Formula & Space group & Functional & Average Mg-site bond length (7 nearest neighbors) [Å] \\
\hline
MgO3Zr & Cm, monoclinic & DFT (PBE) & 2.350 \\